Computed values

compound  theory  remark  result
L12 VRh3(110) on cubic LaAlO3(110)  r2SCAN+rVV10  this method failed a lab check: work of separation  work of separation 2.47 J/m²
Fm-3m YP(100) on C2/m NbTe2(10-1)  r2SCAN+rVV10  -  work of separation 0.327 J/m²; shortest distance across 3.16 Å; contact potential -1.07 eV
monolayer TiS3 on In(001)  r2SCAN+rVV10  -  unrelaxed work of separation 0.466 J/m²; spacing 3.11 Å; work function of the contact 4.03 eV; change of vacuum level on adding the sheet 0.920 eV
trigonal La2O2Se(0001)/trigonal La2O3(0001) heterostructure  r2SCAN+rVV10 with HSE06 band edges  -  valence offset (film less substrate) 1.57 eV; conduction offset (film less substrate) -0.441 eV
cubic Ir(111) deposited on ilmenite-type CaSnO3(0001)  r2SCAN+rVV10 with HSE06 band edges  this method failed a lab check: a barrier's change between two metals on one substrate  electron barrier 2.90 eV; hole barrier 1.90 eV
cubic LaZn(100) on defect chalcopyrite ZnAl2Te4(100)  r2SCAN+rVV10  -  shortest distance across 3.00 Å; interface dipole -1.80 eV
monolayer Ca(OH)2 stacked on monolayer WS2  r2SCAN+rVV10 with HSE06 band edges  this method failed a lab check: barrier for holes  hole barrier from the lower sheet into the upper 0.290 eV
Sc(0001) on Ti2N(111) (anti-rutile structure)  r2SCAN+rVV10  -  work of separation 3.02 J/m²; work of adhesion (at most twice the metal's surface energy) 3.00 J/m²; contact angle 0 degrees; spacing 2.20 Å